Computed values

- Si dangling bond (backed by two Si and one O) near the interface of SiO2 on Si(001) under 1.5% biaxial compression, 0.7 Å into the Si from interface 2, total charge 0, reaction: Si• + H2 → Si-H + H: LC-ωPBE + transition-state theory with a kT/h prefactor (remark: one path at one site in one model; the released atom ends up bonded, not free; the same calculation in HSE06 missed its lab check) log10 k_f (k_f in s⁻¹, ZPE-corrected) at 125 °C 5.6, log10 k_f (k_f in s⁻¹, ZPE-corrected) at 400 °C 8.8, log10 of the reverse-reaction rate per second with zero-point vibrational energy correction, 125 °C 6.7, log10 of the reverse-reaction rate per second with zero-point vibrational energy correction, 400 °C 9.4
- near-interface N dangling bond back-bonded to three Ga for SiO2 on polar Al0.25Ga0.75N faces, 1.0 Å into the Al0.25Ga0.75N from interface 2, the N face, (000-1), of Al0.25Ga0.75N against SiO2, total charge 0, reaction: N-H + H′2 → N-H′ + HH′: r²SCAN + transition-state theory with a kT/h prefactor (remark: one path at one site in one model; not checked against measurements) log10 k_f (k_f in s⁻¹, ZPE-corrected) at 125 °C -30.9, log10 k_f (k_f in s⁻¹, ZPE-corrected) at 400 °C -12.8, log10 of the reverse-reaction rate per second with zero-point vibrational energy correction, 125 °C -30.9, log10 of the reverse-reaction rate per second with zero-point vibrational energy correction, 400 °C -12.8
- C3≡Si• dangling bond near the Al2O3/4H-SiC(0001) interface, 0.9 Å into the 4H-SiC from interface 1, the Si face, (0001), of 4H-SiC against Al2O3, total charge -1, reaction: among the atoms of Si-H + H in a bond of the channel, a step that breaks C-H, Si-H, O-Al and Al-O and forms Si-C, Si-H, O-Al, Al-O, Al-H, Al-O, O-Al and Al-H: HSE06 + transition-state theory with a kT/h prefactor (remark: one path at one site in one model; a more direct path may be much lower; more than one step, with one saddle converged; not checked against measurements) log10 k_f (k_f in s⁻¹, ZPE-corrected) at 125 °C 2.3, log10 k_f (k_f in s⁻¹, ZPE-corrected) at 400 °C 6.9, log10 of the reverse-reaction rate per second with zero-point vibrational energy correction, 125 °C -30.1, log10 of the reverse-reaction rate per second with zero-point vibrational energy correction, 400 °C -12.3
- •O=Al2 center near the interface of a-Al2O3 with single-layer WSe2, 1.3 Å into the amorphous Al2O3 from interface 1, total charge 0, reaction: O-H + H′2 → O-H′ + HH′: HSE06+D3(BJ) + transition-state theory with a kT/h prefactor (remark: one path at one site in one model; not checked against measurements) log10 k_f (k_f in s⁻¹, ZPE-corrected) at 125 °C 3.9, log10 k_f (k_f in s⁻¹, ZPE-corrected) at 400 °C 7.8, log10 of the reverse-reaction rate per second with zero-point vibrational energy correction, 125 °C 3.9, log10 of the reverse-reaction rate per second with zero-point vibrational energy correction, 400 °C 7.8
- an O vacancy near the interface of orthorhombic Hf0.5Zr0.5O2(100) on amorphous SiO2, 0.3 Å into the orthorhombic Hf0.5Zr0.5O2 from interface 2, total charge 0, reaction: the O vacancy + H2 → 2 H on its cations: r²SCAN + transition-state theory with a kT/h prefactor (remark: one path at one site in one model; may include a change elsewhere in the stack; not checked against measurements) log10 k_f (k_f in s⁻¹, ZPE-corrected) at 125 °C 0.5, log10 k_f (k_f in s⁻¹, ZPE-corrected) at 400 °C 5.8, log10 of the reverse-reaction rate per second with zero-point vibrational energy correction, 125 °C -3.9, log10 of the reverse-reaction rate per second with zero-point vibrational energy correction, 400 °C 3.2
- Si3≡Si• dangling bond near the HfSiO4/Si(001) interface, 0.5 Å into the Si from interface 2, the lower (001) face of Si against HfSiO4, total charge 0, reaction: Si-F + H2O → Si-OH + HF: r²SCAN + transition-state theory with a kT/h prefactor (remark: one path at one site in one model; an end point may not be fully relaxed; not checked against measurements) log10 k_f (k_f in s⁻¹, ZPE-corrected) at 125 °C 5.9, log10 k_f (k_f in s⁻¹, ZPE-corrected) at 400 °C 9.0, log10 of the reverse-reaction rate per second with zero-point vibrational energy correction, 125 °C 5.1, log10 of the reverse-reaction rate per second with zero-point vibrational energy correction, 400 °C 8.6
- regular bond between Al and Sn near the interface of amorphous Al2O3 on (001) SnO, 0.7 Å into the SnO from interface 1, total charge 0, reaction: Al-Sn + HF → Al-F + H-Sn: r²SCAN+rVV10 + transition-state theory with a kT/h prefactor (remark: one path at one site in one model; may include a change elsewhere in the stack; more than one step, with one saddle converged; not checked against measurements) log10 k_f (k_f in s⁻¹, ZPE-corrected) at 125 °C -6.5, log10 k_f (k_f in s⁻¹, ZPE-corrected) at 400 °C 1.7
- pristine Si-O bond near the interface of a monoclinic HfO2(001) layer on amorphous SiO2, 0.6 Å into the amorphous SiO2 from interface 2, total charge 0, reaction: Si-O + H2 → Si-H + H-O: HSE06 + transition-state theory with a kT/h prefactor (remark: one path at one site in one model; the bonds that change differ from those named; not checked against measurements) log10 k_f (k_f in s⁻¹, ZPE-corrected) at 125 °C -26.9, log10 k_f (k_f in s⁻¹, ZPE-corrected) at 400 °C -10.4, log10 of the reverse-reaction rate per second with zero-point vibrational energy correction, 125 °C 1.9, log10 of the reverse-reaction rate per second with zero-point vibrational energy correction, 400 °C 6.6
- regular Hf-O bond near the o-Hf0.5Zr0.5O2(100)/a-Al2O3 interface, 0.0 Å into the amorphous Al2O3 from interface 1, total charge 0, reaction: among the atoms of Hf-O + H2, a step that breaks Hf-O and H-H and forms Zr-H, Al-H and O-H: r²SCAN + transition-state theory with a kT/h prefactor (remark: one path at one site in one model; a more direct path may be much lower; more than one step, with one saddle converged; not checked against measurements) log10 k_f (k_f in s⁻¹, ZPE-corrected) at 125 °C -13.1, log10 k_f (k_f in s⁻¹, ZPE-corrected) at 400 °C -2.3, log10 of the reverse-reaction rate per second with zero-point vibrational energy correction, 125 °C -3.1, log10 of the reverse-reaction rate per second with zero-point vibrational energy correction, 400 °C 3.7
- O vacancy near the amorphous ZrO2/amorphous Al2O3 interface, 5.2 Å into the amorphous Al2O3 from interface 1, total charge 0, reaction: the O vacancy + H2 → 2 H on its cations: RPBE + transition-state theory with a kT/h prefactor (remark: one path at one site in one model; not checked against measurements) log10 k_f (k_f in s⁻¹, ZPE-corrected) at 125 °C 6.0, log10 k_f (k_f in s⁻¹, ZPE-corrected) at 400 °C 9.1, log10 of the reverse-reaction rate per second with zero-point vibrational energy correction, 125 °C -8.4, log10 of the reverse-reaction rate per second with zero-point vibrational energy correction, 400 °C 0.6
- regular silicon–nitrogen bond near the interface of Si3N4 on the polar faces of Al0.25Ga0.75N, 1.1 Å into the amorphous Si3N4 from interface 2, the N face, (000-1), of Al0.25Ga0.75N against Si3N4, total charge 0, reaction: Si-N + H2 → Si-H + H-N: r²SCAN+rVV10 + transition-state theory with a kT/h prefactor (remark: one path at one site in one model; the bonds that change differ from those named; not checked against measurements) log10 k_f (k_f in s⁻¹, ZPE-corrected) at 125 °C -18.0, log10 k_f (k_f in s⁻¹, ZPE-corrected) at 400 °C -5.2, log10 of the reverse-reaction rate per second with zero-point vibrational energy correction, 125 °C -13.2, log10 of the reverse-reaction rate per second with zero-point vibrational energy correction, 400 °C -2.3
- O-site vacancy near the SiO2 (nitrided)/SiC (4H, polar faces) interface, 2.1 Å into the amorphous SiO2 from interface 1, the Si face, (0001), of 4H-SiC against nitrided SiO2, total charge 0, reaction: Si-Si + H2O → Si-OH + H-Si: RPBE + transition-state theory with a kT/h prefactor (remark: one path at one site in one model; not checked against measurements) log10 k_f (k_f in s⁻¹, ZPE-corrected) at 125 °C 4.1, log10 k_f (k_f in s⁻¹, ZPE-corrected) at 400 °C 7.9, log10 of the reverse-reaction rate per second with zero-point vibrational energy correction, 125 °C -15.6, log10 of the reverse-reaction rate per second with zero-point vibrational energy correction, 400 °C -3.7
- regular bond between Zn and O near the interface of amorphous Al2O3 on (11-20) ZnO, 0.1 Å into the ZnO from interface 1, total charge 0, reaction: Zn-O + H2 → Zn-H + H-O: r²SCAN+rVV10 + transition-state theory with a kT/h prefactor (remark: one path at one site in one model; the reactants have a lower arrangement; not checked against measurements) log10 k_f (k_f in s⁻¹, ZPE-corrected) at 125 °C 10.6, log10 k_f (k_f in s⁻¹, ZPE-corrected) at 400 °C 11.7
- regular O atom near the interface of SiO2 on Si0.75Ge0.25(001) strained to Si, 0.5 Å into the amorphous SiO2 from interface 1, total charge +1, reaction: H in a bond of the channel → H on the interface's O: r²SCAN + transition-state theory with a kT/h prefactor (remark: one path at one site in one model; the reactants have a lower arrangement; not checked against measurements) log10 k_f (k_f in s⁻¹, ZPE-corrected) at 125 °C -4.5, log10 k_f (k_f in s⁻¹, ZPE-corrected) at 400 °C 2.8